DFT results

| Compound | Symmetry | Method | Remark | Result |
|---|---|---|---|---|
| MoO₂ (101) (P4₂/mnm) on top of GeO₂ (101̄0) (P3₁21) | - | r2SCAN+rVV10 | - | closest atomic contact across the interface 1.75 angstrom; interface dipole Δ -0.598 eV |
| ErSi in contact with GaP (001) | - | r²SCAN | - | interfacial energy -0.157 J/m2 |
| Pnma SrSnO3(010) on Pm-3m CsPbBr3(100) | - | r2SCAN+rVV10 with HSE06 band edges | - | band offset VBM(film) − VBM(substrate) -3.00 eV; band offset CBM(film) − CBM(substrate) -0.453 eV |
| SiSe₂ (110) (Ibam)/MgAs₄ (101) (P4₁2₁2) heterojunction | - | r2SCAN+rVV10 with HSE06 band edges | - | band offset VBM(film) − VBM(substrate) -1.45 eV; band offset CBM(film) − CBM(substrate) -0.196 eV |
| Fm-3m BaS(100) on F-43m CdS(110) | - | r2SCAN+rVV10 | - | work of separation 0.484 J/m2; closest atomic contact across the interface 2.62 angstrom; interface dipole Δ -1.98 eV |
| In0.375Ga0.625As/In0.5625Al0.25Ga0.1875P on In0.125Ga0.875As(001) | - | HSE06 + SOC | - | band offset CBM(second layer) − CBM(first layer) 0.623 eV; band offset VBM(first layer) − VBM(second layer) 0.701 eV; calculated Eg(first layer) 0.792 eV; calculated Eg(second layer) 2.12 eV |
| Co₂Si (100) (Pnma) on top of BN (110) (F4̄3m), fit 2 | - | r2SCAN+rVV10 | this method failed a lab check: work of separation | work of separation 2.28 J/m2 |
| BeB12N2 | C2/c | r2SCAN+rVV10 | - | cell volume per atom 7.1 Å³/atom |
| NiGe (001) (Pnma) on top of ZrO₂ (110) (Fm3̄m) | - | r2SCAN+rVV10 | this method failed a lab check: work of separation | work of separation 1.55 J/m2 |
| ZnGa₂O₄ (100) (Fd3̄m)/ZnCr₂O₄ (100) (Fd3̄m) heterojunction | - | r2SCAN+rVV10 with HSE06 band edges | - | band offset VBM(film) − VBM(substrate) -1.30 eV; band offset CBM(film) − CBM(substrate) -1.14 eV |
| Fm-3m Pd(100) on Fd-3m SrPd2(100), fit 2 | - | r2SCAN+rVV10 | - | work of separation 3.07 J/m2; closest atomic contact across the interface 2.72 angstrom; Φ(film) − Φ(substrate) 1.31 eV |
| BiGaO₃ (010) (Pcca) on top of ScAl₃N₄ (010) (Cm) [wurtzite (11-20)] | - | r2SCAN+rVV10 | - | work of separation 1.48 J/m2; closest atomic contact across the interface 1.79 angstrom; interface dipole Δ -1.32 eV |
| In0.25Ga0.75As/Al0.0625Ga0.9375As0.875P0.125 on GaAs(001) | - | HSE06 + SOC | - | band offset CBM(second layer) − CBM(first layer) 0.324 eV; band offset VBM(first layer) − VBM(second layer) 0.182 eV; calculated Eg(first layer) 0.950 eV; calculated Eg(second layer) 1.46 eV |
| Hf in contact with CdSe (0001̄) | - | r2SCAN with HSE06 band edges | this method failed a lab check: a barrier's change between two contacts on one III–V crystal; this method failed a lab check: a barrier's change between two nitrides or other such compounds on Si or Ge | ΦBn 0.330 eV; ΦBp 1.08 eV |
| RaNdFe₂O₅ | P4/mmm, no. 123 | r²SCAN | - | heat of formation -2.47 eV atom⁻¹ |
| Ti₈C₅ (0001) (R3̄m) on top of AlGaN₂ (010) (Pmc2₁) [wurtzite (10-10)] | - | r2SCAN+rVV10 | this method failed a lab check: work of separation | work of separation 4.05 J/m2 |
| WN (101̄0) (P6̄m2) on top of MgSb₂O₆ (100) (P4₂/mnm) | - | r2SCAN+rVV10 | - | closest atomic contact across the interface 1.74 angstrom; interface dipole Δ -0.924 eV |
| ErSi in contact with Si (110) | - | r²SCAN | - | interfacial energy 0.963 J/m2 |
| DyCl₃ (001) (Cmcm)/CuBSe₂ (110) (I4̄2d) heterojunction | - | r2SCAN+rVV10 with HSE06 band edges | 4f levels left out | band offset VBM(film) − VBM(substrate) -3.07 eV; band offset CBM(film) − CBM(substrate) -0.631 eV |
| Nb₂GaC (0001) (P6₃/mmc) on top of MgSiN₂ (010) (Pna2₁) | - | r2SCAN+rVV10 | this method failed a lab check: work of separation | work of separation 3.02 J/m2 |
| CaF₂ (110) (Fm3̄m)/Ag₂MoO₄ (110) (Fd3̄m) heterojunction | - | r2SCAN+rVV10 with HSE06 band edges | - | band offset VBM(film) − VBM(substrate) -2.89 eV; band offset CBM(film) − CBM(substrate) 3.11 eV |
| LiO (101̄0) (P6₃/mmc)/LaP (100) (Fm3̄m) heterojunction | - | r2SCAN+rVV10 with HSE06 band edges | - | band offset VBM(film) − VBM(substrate) -2.09 eV; band offset CBM(film) − CBM(substrate) 2.19 eV |
| CaZrₓSn₁₋ₓO₃ (x = 0.5)/CaZrO₃ heterojunction grown on SrTiO₃(001) | - | a dielectric-dependent hybrid + SOC | - | band offset VBM(first layer) − VBM(second layer) -0.263 eV; calculated Eg(first layer) 6.87 eV; calculated Eg(second layer) 6.23 eV |
| CaWO₄ (001)–Ru (0001) interface | - | r2SCAN+rVV10 | this method failed a lab check: a work of adhesion's change between two substrates | work of separation 0.960 J/m2; W_adh (upper limit 2 × metal surface energy) 0.956 J/m2; wetting angle θ 135 degrees |